Calculated properties

| formula | system | method | remark | adsorption energy before reaction (negative if bound) [eV] | reaction energy (from the separated reactants to the separated products) [eV] | reaction energy (from the separated reactants to the adsorbed products, before desorption) [eV] | desorption energy of the gaseous product [eV] |
|---|---|---|---|---|---|---|---|
| Si(100)-(2×1) with a monolayer of hydrogen (one H on every dimerized Si) | reaction Si-H* + AlMe2Cl → Si-AlMeCl* + CH4 (ligand exchange on a hydrogen-ended surface), simulation cell of area 1.18 nm² | HSE06-D3(BJ)//r²SCAN+rVV10 with a CCSD(T) cluster correction | not checked against measurements | -0.64 | -0.69 | -0.88 | 0.18 |
| α-cristobalite SiO2(101) with 4.9 single silanols per nm² | reaction O-SiH3* + H2O2 → O-SiH2(OH)* + H2O (oxidant's insertion; following O-H* + SiH3(NiPr2) → O-SiH3* + HNiPr2; the grafted Si is bonded to one O of the surface), 1.63 nm² cell | ωB97M-V//r²SCAN+rVV10 | not checked against measurements | -0.66 | -5.07 | -5.46 | 0.39 |